GAM gives the neutral aluminum vacancy (site 4 of 4) in Ga4Al4As7Sb (Cm, No. 8) (32-atom cell) a net magnetic moment of the simulation cell (spin only) of 0.931 Bohr magnetons and a largest atomic spin magnetic moment of 0.163 Bohr magnetons.

PET-OMat-S (machine-learned potential) predicts that lanthanum incorporated on the calcium sublattice (next to 3 Ba, 1 Ca and 4 Sr) in Ba2Sr2Ca3 (R-3m, No. 166) (1 in 12) has a ΔE_sub of 0.44 eV.

PBEsol predicts that Ir substituting for Co in TiCoNiZn (F-43m) (1 in 8) has a ΔE_sub of -0.56 eV.

HSE06 predicts that a neutral Ta vacancy in Ta2Ru3In (P4/mmm) (24-atom cell) has a density of states N(E) averaged over approximately E_F ± 0.4 eV of 0.113 states/eV per atom.

PBEsol predicts that the (100) Cs2PtH4 surface (P42/mnm, No. 136) (9.1 Å film) has an EA of 1.36 eV.

PET-OMat-S (machine-learned potential) gives the neutral manganese vacancy in VCr2Mn (F-43m, No. 216) (32-atom cell, from the pure elements) a defect formation enthalpy ΔH_f of 2.90 eV.

PBEsol predicts that N substituting for P in Pb3Mn3P2TeO14 (P321) (1 in 4) (remark: not the ground state) has a net magnetic moment of the simulation cell (spin only) of 30 Bohr magnetons and a largest atomic spin magnetic moment of 4.052 Bohr magnetons.

PET-MAD-S 1.6 (machine-learned potential) predicts that Ti2Ru4SnGe (P4/mmm, No. 123) has a formation energy referenced to the Fm-3m phases of TiRu2Ge and TiRu2Sn of 8.016 meV atom⁻¹.

SCAN+rVV10 predicts that Ra2Sn (Fm-3m) has a mean carrier speed at the Fermi energy of 1.774 10⁵ m/s.

r2SCAN+SOC predicts that Ba2Zn4AlSn3 (P-4m2, No. 115) has a density of states N(E) averaged over approximately E_F ± 0.4 eV of 0.278 states/eV per atom.

r²SCAN predicts that Mn substituting for Cr in TaCrGa (C2/m) (1 in 12) (remark: doubtful: the cells may differ in a second way, such as a distortion that only some of them made, so their differences needn't come from the stated change) has a ⟨d_NN⟩ (dopant site, 6-fold coordination) of 2.448 Å.

r²SCAN predicts that the neutral germanium vacancy in PdAl6Ge2 (P31m, No. 157) (27-atom cell) has a density of states N(E) averaged over approximately E_F ± 0.4 eV of 0.266 states/eV per atom.

HSE06 predicts that Sn2SiSe4 (Cm, No. 8) has an average distance from Se to the nearest atom of 2.280 Å.

PBEsol predicts that ZnCdS2 (Pm, No. 6) has a mean atomic volume of 21.9 A^3/atom.

PBEsol+D3 gives the (001) inverse perovskite Sr3GeO surface (Pnma, No. 62) (3.5 Å film) an EA of 1.23 eV.

r2SCAN+D3(BJ) predicts that the (101) V2RhPd2 surface (I4/mmm, No. 139) (8.0 Å film) (remark: doubtful) has a net magnetic moment μ of 0.34 μB per atom.

PBEsol gives thallium incorporated on the aluminum sublattice in Sc2AlSi2 (P4/mbm, No. 127) (1 in 6) a density of states N(E) averaged over approximately E_F ± 0.4 eV of 0.390 states/eV per atom.

PBEsol gives FeIr2Zn (P4/mmm, No. 123) a density of states N(E) averaged over approximately E_F ± 0.4 eV of 0.912 states/eV per atom and a largest atomic spin magnetic moment of 2.173 Bohr magnetons.

LDA gives a neutral vacancy (site 2 of 4) in sulfur (P212121, No. 19) (32-atom cell, from the pure elements) (remark: doubtful: it includes the strain energy of another functional's geometry) a defect formation enthalpy ΔH_f of 0.44 eV.

HSE03 predicts that Sc3Hf2ZrIr6 (Cmmm) has a theoretical energy gap of 0.00 eV.

r2SCAN+SOC predicts that VPtGa (I4mm, No. 107) has a density of states N(E) averaged over approximately E_F ± 0.4 eV of 0.732 states/eV per atom.

MS-B86bl gives Mg12In3Ga (P4/mmm) (remark: doubtful) a density of states N(E) averaged over approximately E_F ± 0.4 eV of 0.374 states/eV per atom.

HSE06 gives thallium incorporated on the indium sublattice in LaInAl (Pnma, No. 62) (25% Tl) a density of states N(E) averaged over approximately E_F ± 0.4 eV of 0.548 states/eV per atom.

PBEsol predicts that the (110) CoCu2Al2 surface (I4mm, No. 107) (4.2 Å film) has a theoretical energy gap of 0.00 eV.